DFT results

[PET-OMat-S (machine-learned potential)] MnFe2Pt2Co5 (No. 99): elastic stiffness constant C44 = 122.9 GPa, Poisson's ratio from the Hill-averaged bulk and shear moduli = 0.310, longitudinal sound velocity vl (polycrystalline) = 4.957 km/s, shear sound speed (polycrystalline) = 2.601 km/s, Debye temperature (elastic) = 375.6 K
[MACE-MPA-0 (machine-learned potential)] V2MoAl (No. 131): elastic stiffness constant C44 = 53.24 GPa, Poisson's ratio from the Hill-averaged bulk and shear moduli = 0.312, longitudinal sound velocity vl (polycrystalline) = 6.205 km/s, shear sound speed (polycrystalline) = 3.244 km/s, Debye temperature (elastic) = 443.3 K
[MACE-MPA-0 (machine-learned potential)] LiAgSc2Se4 (I-4): elastic stiffness constant C44 = 11.79 GPa, Poisson's ratio from the Hill-averaged bulk and shear moduli = 0.382, longitudinal sound velocity vl (polycrystalline) = 3.371 km/s, shear sound speed (polycrystalline) = 1.476 km/s, Debye temperature (elastic) = 163.7 K
[PET-OMat-S (machine-learned potential)] RuCo2Ni2Al5 (No. 160): elastic stiffness constant C44 = 58.04 GPa, Poisson's ratio from the Hill-averaged bulk and shear moduli = 0.321, longitudinal sound velocity vl (polycrystalline) = 6.404 km/s, shear sound speed (polycrystalline) = 3.287 km/s, Debye temperature (elastic) = 476.0 K
[MACE-MPA-0 (machine-learned potential)] TiCu2Al5 (No. 139): elastic stiffness constant C44 = 72.45 GPa, Poisson's ratio from the Hill-averaged bulk and shear moduli = 0.279, longitudinal sound velocity vl (polycrystalline) = 6.737 km/s, shear sound speed (polycrystalline) = 3.729 km/s, Debye temperature (elastic) = 509.0 K
[r²SCAN] Ba2MoWO6 (Fm-3m): elastic stiffness constant C44 = 79.59 GPa, largest on-site spin moment = 1.932 μ_B, Poisson's ratio from the Hill-averaged bulk and shear moduli = 0.278, longitudinal sound velocity vl (polycrystalline) = 6.133 km/s, shear sound speed (polycrystalline) = 3.400 km/s, Debye temperature (elastic) = 473.0 K
[Stillinger-Weber (force field)] Hg2Cd4S3Se3 (P3m1): elastic stiffness constant C44 = 27.40 GPa, Poisson's ratio from the Hill-averaged bulk and shear moduli = 0.280, longitudinal sound velocity vl (polycrystalline) = 3.988 km/s, shear sound speed (polycrystalline) = 2.206 km/s, Debye temperature (elastic) = 246.0 K
[MACE-MPA-0 (machine-learned potential)] Ba2TcO4 (No. 139): elastic stiffness constant C44 = 37.13 GPa, Poisson's ratio from the Hill-averaged bulk and shear moduli = 0.294, longitudinal sound velocity vl (polycrystalline) = 4.688 km/s, shear sound speed (polycrystalline) = 2.533 km/s, Debye temperature (elastic) = 335.6 K
[MACE-MPA-0 (machine-learned potential)] Mo5Pt4Mn (P4/mmm): elastic stiffness constant C44 = 131.8 GPa, Poisson's ratio from the Hill-averaged bulk and shear moduli = 0.314, longitudinal sound velocity vl (polycrystalline) = 5.279 km/s, shear sound speed (polycrystalline) = 2.751 km/s, Debye temperature (elastic) = 372.6 K
[PET-OMat-S (machine-learned potential)] HfTiRuNi (No. 99): elastic stiffness constant C44 = 56.28 GPa, Poisson's ratio from the Hill-averaged bulk and shear moduli = 0.367, longitudinal sound velocity vl (polycrystalline) = 4.745 km/s, shear sound speed (polycrystalline) = 2.173 km/s, Debye temperature (elastic) = 293.4 K
[PET-OMat-S (machine-learned potential)] ordered Ni3Al0.5Ga0.5Si2 (No. 191): elastic stiffness constant C44 = 79.22 GPa, Poisson's ratio from the Hill-averaged bulk and shear moduli = 0.259, longitudinal sound velocity vl (polycrystalline) = 6.856 km/s, shear sound speed (polycrystalline) = 3.910 km/s, Debye temperature (elastic) = 547.7 K
[MACE-MPA-0 (machine-learned potential)] SiTe3 (No. 123): elastic stiffness constant C44 = 7.04 GPa, Poisson's ratio from the Hill-averaged bulk and shear moduli = 0.323
[r²SCAN] WAs (No. 129), in the unit cell of WSi (remark: doubtful: differences from other cells or methods may come from unequal k-meshes, smearings or other settings): elastic stiffness constant C44 = 138.4 GPa
[PET-OMat-S (machine-learned potential)] FeCoPt2Ni4 (No. 115): elastic stiffness constant C44 = 119.7 GPa, Poisson's ratio from the Hill-averaged bulk and shear moduli = 0.180, longitudinal sound velocity vl (polycrystalline) = 4.348 km/s, shear sound speed (polycrystalline) = 2.715 km/s, Debye temperature (elastic) = 387.0 K
[MACE-MPA-0 (machine-learned potential)] CaAuAg3 (No. 107): elastic stiffness constant C44 = 19.16 GPa, Poisson's ratio from the Hill-averaged bulk and shear moduli = 0.406
[MACE-MPA-0 (machine-learned potential)] GdRhGa (No. 189): elastic stiffness constant C44 = 47.96 GPa, Poisson's ratio from the Hill-averaged bulk and shear moduli = 0.342, longitudinal sound velocity vl (polycrystalline) = 3.794 km/s, shear sound speed (polycrystalline) = 1.858 km/s, Debye temperature (elastic) = 230.4 K
[PET-OMat-S+D3(BJ) (machine-learned potential)] ordered Ga0.75Al0.25As0.75Sb0.25 (No. 160): elastic stiffness constant C44 = 31.13 GPa, Poisson's ratio from the Hill-averaged bulk and shear moduli = 0.259, empirical-model Hv = 5.347 GPa, longitudinal sound velocity vl (polycrystalline) = 4.683 km/s, shear sound speed (polycrystalline) = 2.670 km/s, Debye temperature (elastic) = 304.8 K
[PET-OMAD-S (machine-learned potential)] CuInGa4Se8 (P-42m): elastic stiffness constant C44 = 28.11 GPa, Poisson's ratio from the Hill-averaged bulk and shear moduli = 0.262, longitudinal sound velocity vl (polycrystalline) = 3.609 km/s, shear sound speed (polycrystalline) = 2.048 km/s, Debye temperature (elastic) = 235.3 K
[PET-OMat-S (machine-learned potential)] Zr3HfCN3 (P4/mmm): elastic stiffness constant C44 = 127.2 GPa, Poisson's ratio from the Hill-averaged bulk and shear moduli = 0.239, longitudinal sound velocity vl (polycrystalline) = 7.148 km/s, shear sound speed (polycrystalline) = 4.186 km/s, Debye temperature (elastic) = 599.6 K
[MACE-MPA-0 (machine-learned potential)] ScHfP2 (R-3m): elastic stiffness constant C44 = 105.1 GPa, Poisson's ratio from the Hill-averaged bulk and shear moduli = 0.206, longitudinal sound velocity vl (polycrystalline) = 5.807 km/s, shear sound speed (polycrystalline) = 3.534 km/s, Debye temperature (elastic) = 443.8 K
[rev-vdW-DF2] Ca2MnI6 (R-3): elastic stiffness constant C44 = 5.64 GPa, largest on-site spin moment = 4.344 μ_B, Poisson's ratio from the Hill-averaged bulk and shear moduli = 0.264
[PET-OMat-S (machine-learned potential)] CaGd3Cd12 (P-6m2): elastic stiffness constant C44 = 18.67 GPa, Poisson's ratio from the Hill-averaged bulk and shear moduli = 0.351, longitudinal sound velocity vl (polycrystalline) = 2.952 km/s, shear sound speed (polycrystalline) = 1.414 km/s, Debye temperature (elastic) = 162.6 K
[PBEsol] NaAlSe2 (No. 122): elastic stiffness constant C44 = 16.78 GPa, shear modulus (VRH average) = 6.87 GPa, Young's modulus (Voigt–Reuss–Hill average) = 19.11 GPa, Poisson's ratio from the Hill-averaged bulk and shear moduli = 0.392, longitudinal sound velocity vl (polycrystalline) = 3.397 km/s, shear sound speed (polycrystalline) = 1.434 km/s
[PET-OMAD-S (machine-learned potential)] Rb3K2AuSb2 (R-3m): elastic stiffness constant C44 = 4.28 GPa, Poisson's ratio from the Hill-averaged bulk and shear moduli = 0.295, longitudinal sound velocity vl (polycrystalline) = 2.468 km/s, shear sound speed (polycrystalline) = 1.331 km/s, Debye temperature (elastic) = 132.2 K
[r²SCAN] FeCo2InN (No. 123) (remark: doubtful): elastic stiffness constant C44 = 75.81 GPa, Poisson's ratio from the Hill-averaged bulk and shear moduli = 0.299, longitudinal sound velocity vl (polycrystalline) = 6.093 km/s, shear sound speed (polycrystalline) = 3.263 km/s, Debye temperature (elastic) = 481.8 K
[PET-OMat-S (machine-learned potential)] AuZn5 (P-62m): elastic stiffness constant C44 = 33.46 GPa, Poisson's ratio from the Hill-averaged bulk and shear moduli = 0.363, longitudinal sound velocity vl (polycrystalline) = 3.342 km/s, shear sound speed (polycrystalline) = 1.552 km/s, Debye temperature (elastic) = 209.7 K
[PET-MAD-S 1.6 (machine-learned potential)] Ti3ZnN2 (P63/mmc): elastic stiffness constant C44 = 97.15 GPa, Poisson's ratio from the Hill-averaged bulk and shear moduli = 0.250, longitudinal sound velocity vl (polycrystalline) = 7.186 km/s, shear sound speed (polycrystalline) = 4.151 km/s, Debye temperature (elastic) = 604.4 K
[MACE-MPA-0 (machine-learned potential)] Mg5AgIn (No. 123): elastic stiffness constant C44 = 26.31 GPa, Poisson's ratio from the Hill-averaged bulk and shear moduli = 0.293, longitudinal sound velocity vl (polycrystalline) = 4.144 km/s, shear sound speed (polycrystalline) = 2.243 km/s, Debye temperature (elastic) = 263.4 K
[PBEsol] LiNbIrIn (F-43m): elastic stiffness constant C44 = 103.9 GPa, Poisson's ratio from the Hill-averaged bulk and shear moduli = 0.305, longitudinal sound velocity vl (polycrystalline) = 5.010 km/s, shear sound speed (polycrystalline) = 2.654 km/s, Debye temperature (elastic) = 353.8 K
[SevenNet-0 (machine-learned potential)] SrPdPO6 (No. 149): elastic stiffness constant C44 = 34.06 GPa, Poisson's ratio from the Hill-averaged bulk and shear moduli = 0.333, longitudinal sound velocity vl (polycrystalline) = 5.705 km/s, shear sound speed (polycrystalline) = 2.853 km/s, Debye temperature (elastic) = 406.7 K
[PET-OMAD-S (machine-learned potential)] SrNbSb2 (R-3m): elastic stiffness constant C44 = 52.41 GPa, Poisson's ratio from the Hill-averaged bulk and shear moduli = 0.322, longitudinal sound velocity vl (polycrystalline) = 3.909 km/s, shear sound speed (polycrystalline) = 2.002 km/s, Debye temperature (elastic) = 222.7 K
[PBEsol] Ga2InAs2Sb (No. 156) (remark: doubtful: differences from other cells or methods may come from unequal k-meshes, smearings or other settings): elastic stiffness constant C44 = 25.13 GPa